Q: What does rev-vdW-DF2 give for atomic Ir adlayer on Al/Ir-terminated IrAl(110) (slab area 1.02 × 10⁻¹⁴ cm² per cell) (remark: lies above a mixture of thinner and denser layers in rev-vdW-DF2)?
A: The Φ at 9.8 adsorbates per nm² is 5.43 eV, the layer-averaged Bader charge of the adsorbates at a surface density of 9.8 nm⁻² is -0.49 e, the Φ at 11.7 adsorbates per nm² is 5.48 eV, the layer-averaged Bader charge of the adsorbates at a surface density of 11.7 nm⁻² is -0.44 e, the Φ at 13.7 adsorbates per nm² is 5.45 eV and the layer-averaged Bader charge of the adsorbates at a surface density of 13.7 nm⁻² is -0.43 e.

Q: What does rev-vdW-DF2 give for an adlayer of Cp on Al/Co-terminated CoAl(110) (slab area 0.91 × 10⁻¹⁴ cm² per cell)?
A: The Φ at 1.1 adsorbates per nm² is 4.26 eV, the layer-averaged Bader charge of the adsorbates at a surface density of 1.1 nm⁻² is -1.02 e, the Φ at 2.2 adsorbates per nm² is 3.93 eV, the layer-averaged Bader charge of the adsorbates at a surface density of 2.2 nm⁻² is -1.11 e, the Φ at 3.3 adsorbates per nm² is 3.82 eV and the layer-averaged Bader charge of the adsorbates at a surface density of 3.3 nm⁻² is -0.86 e.